Q: What does PBEsol on HSE06 geometries give for cobalt at the gallium position (Co(Ga)) in GaN (charge -1, spin 3/2, about C3v symmetry, nucleus: Ga with 4 N at 1.92 to 1.96 Å, 3.16 Å from the atom with the most spin, mean of 3 alike) (remark: the isotropic part lacks core polarization)?
A: The gallium-69 contact hyperfine constant is 2.35 MHz and the dipolar hyperfine coupling T(⁶⁹Ga) (A∥ = A_iso + 2T) is 0.52 MHz.

Q: What does r2SCAN+rVV10 give for wurtzite GaN alloyed with Sc at 25% of the cation sites (stress-free, one quasi-random Ga36Sc12N48 cell)?
A: The mean Bader net atomic charge on gallium is 1.65 e, the mean Bader net atomic charge on scandium is 1.89 e and the mean Bader net atomic charge on nitrogen is -1.71 e.

Task: estimate the DFT (PBEsol) result for aluminum at the hafnium position (Al(Hf)) in monoclinic HfO2 (charge +1).
Answer: d(Al–O) to the closest O atom 1.80 Å, Al–O distance to the 2nd nearest O atom 1.85 Å, Al–O distance (3rd nearest O atom) 1.89 Å, 4th shortest Al–O interatomic distance 1.91 Å, 5th shortest Al–O interatomic distance 1.98 Å and 6th shortest Al–O interatomic distance 2.45 Å

Task: estimate the HSE06 on r2SCAN+rVV10 geometries result for an isolated slab with 6 metal-atom layers built from bulk antipolar Pbca ZrO2 in the (100) orientation (indexed on a 10.1 × 5.3 × 5.1 Å cell, with 1 × (O replaced by 2 F) on each face per 27 Å² cell) (remark: not checked against measurements).
Answer: surface energy γ (mean of both faces, relative to the crystal and free HF and H2O at 0 K) 0.30 J m-2, excess energy over the bulk monoclinic (P21/c) polymorph and free HF and H2O molecules at 0 K 139.4 meV per cation, polymorph energy of the bulk from which the slab was cut, measured from the monoclinic (P21/c) bulk 55.1 meV per cation, surface reaction energy for HF on the bare film, per O swapped for 2 F with H2O eliminated (negative if downhill) -2.420 eV, magnitude of the vacuum-level step across the film 0.00 eV and ionisation energy change ΔIE from the bare film (bulk band-edge reference, two-face average) 1.32 eV

Task: estimate the rev-vdW-DF2//r2SCAN+rVV10 result for the reaction [C6H6N]* + GaMe3 → Me* + [C6H6N]GaMe2 (GaMe3 = trimethylgallium) at a full inhibitor layer of aniline (bound by aniline + OH* → C6H6N* + H2O; 4.5 per nm²), less one molecule per cell, on amorphous Al2O3 film surface with an areal OH density of 7.2/nm² (1.11 nm² cell) (remark: not checked against measurements; one patch of a glass that a learned potential made; the slab has a lower form).
Answer: ΔE, separated reactants → adsorbed products 0.42 eV and net reaction energy with reactants and products at infinite separation 0.58 eV

Q: What does r2SCAN-D4//ωB97X-D3(BJ) give for the gas-phase ligand exchange MoO2Cl2 + Al(N(CH3)2)3 → MoO2(N(CH3)2)Cl + Al(N(CH3)2)2Cl (remark: not checked against measurements)?
A: The 298 K enthalpy of the transition structure for elementary step 1 of 2 on the singlet PES relative to infinitely separated reactants is -54.4 kJ/mol.

Q: What does r2SCAN+SOC give for hexagonal Pt5Ba (P6/mmm) (r2SCAN structure)?
A: The G/A (ballistic) across (0001) is 0.500 ×10¹⁵ S/m², the G/A (ballistic) across (10-10) is 0.373 ×10¹⁵ S/m², the G/A (ballistic) across (11-20) is 0.378 ×10¹⁵ S/m² and the G/A (ballistic) across (10-11) is 0.486 ×10¹⁵ S/m².

Task: estimate the r2SCAN+rVV10 result for the reaction [C2H2N3]* + HfCp(NMe2)3 → NMe2* + [C2H2N3]Hf(C5H5)(NMe2)2 (HfCp(NMe2)3 = (cyclopentadienyl)tris(dimethylamido)hafnium) at a full inhibitor layer of 1,2,4-triazole (bound by triazole + NH2* → C2H2N3* + NH3; 3.4 per nm²) on amorphous Si3N4 with 4.3 NH2 and 4.3 NH per nm² (1.16 nm² cell) (remark: not checked against measurements; its edge-sharing tetrahedra may be unusually reactive; one patch of a glass that a learned potential made; the slab has a lower form).
Answer: ΔE, separated reactants → adsorbed products -1.85 eV